Simulation summary

CH2CO on the (10-15) surface of ruthenium
functional: rev-vdW-DF2
nearest surface Ru distance from adsorbate C: 2.06 Å
nearest surface Ru distance from adsorbate O: 2.14 Å
longest C–H bond in the adsorbed species: 1.10 Å
d(C–C) in the adsorbate: 1.43 Å
carbon–oxygen bond length in the adsorbate: 1.36 Å